hybrid DFT (HSE06) predicts that a defect pair of a Si-on-Ga substitution and a Li-on-Ga substitution (SiGa–LiGa) in β-Ga2O3 in C2/m, no. 12 (charge 0, spin 1/2, on the Ga site with 4 O at a mean 1.84 Å and the Ga site with 4 O at a mean 1.84 Å, about C1 symmetry, nucleus: Ga with 4 O at 1.83 to 1.87 Å, 3.34 Å from the atom with the most spin) has a CQ(⁶⁹Ga) of 16.4 MHz, an EFG asymmetry (Vxx − Vyy)/Vzz of 0.85, a ∫(ρ↑ − ρ↓) dV over the atom's Voronoi cell of -0.002 electrons, an integrated s spin density inside the atomic PAW sphere of -0.001 electrons, a p-orbital spin population in the atom's PAW sphere of -0.001 electrons and a Nd↑ − Nd↓ in the atom's PAW sphere of 0.001 electrons.
PBEsol on HSE06 geometries gives a Sr-on-Ga substitution (SrGa) in wurtzite GaN in P63mc, no. 186 (charge +1, spin 1, about Cs symmetry, nucleus: Ga with 4 N at 1.91 to 1.96 Å, 1.96 Å from the atom with the most spin, mean of 2 alike) a CQ(⁶⁹Ga) of 14.9 MHz and a ∫(ρ↑ − ρ↓) dV over the atom's Voronoi cell of -0.002 electrons.
PBEsol on HSE06 geometries predicts that a defect pair of the O self-interstitial and a Ga-on-Al substitution (O_i–Ga_Al) in alpha-Al2O3 (charge +1, spin 1/2, about C1 symmetry, nucleus: Ga with 5 O at 1.82 to 2.07 Å, part of the defect, 2.5 Å from the atom with the most spin) has a CQ(⁶⁹Ga) of 22.2 MHz and a ∫(ρ↑ − ρ↓) dV over the atom's Voronoi cell of -0.001 electrons.
DD-PBE0 on HSE06 geometries predicts that a Re-on-Ga substitution (ReGa) in ZnGaInO4 in P2/m, no. 10 (Ga and Zn ordered in rows, charge +1, spin 3/2, about C1 symmetry, nucleus: Ga with 5 O at 1.85 to 2.21 Å, 3.5 Å from the atom with the most spin) has a CQ(⁶⁹Ga) of 13.6 MHz and a ∫(ρ↑ − ρ↓) dV over the atom's Voronoi cell of 0.018 electrons.